We ran HSE06 on r2SCAN geometries on a Ga atom (bonded to 4 O; 3.80 Å from the defect) at an O vacancy holding one H (charge -1; as H on metal; the missing O was bonded to 1 In, 1 Ga and 1 Zn; nearest metals Ga at 1.7 Å, In at 2.0 Å, Zn at 2.2 Å, Ga at 3.2 Å and Ga at 3.7 Å) in amorphous In-Ga-Zn oxide (In:Ga:Zn = 1:4:1) (remark: such values missed their lab check; a learned potential made the glass; metals trap two of the electrons, and in HSE06 such forms are almost never as stable as charge +1) and found that its C_Q(⁷¹Ga) is 14.7 MHz.
When an O atom (bonded to 2 Ga and 1 Zn; 2.99 Å from the defect) at interstitial H (charge -1; as H on metal; nearest metals Ga at 1.6 Å, Zn at 2.5 Å, Zn at 3.0 Å, Zn at 3.1 Å and Zn at 3.2 Å) in amorphous oxide of Ga and Zn in the atomic ratio 2:1 is calculated with HSE06 on r2SCAN geometries (remark: such values missed their lab check; a learned potential made the glass; usually not the lowest form at this charge), the ¹⁷O quadrupole coupling C_Q (eQV_zz/h) is 6.00 MHz.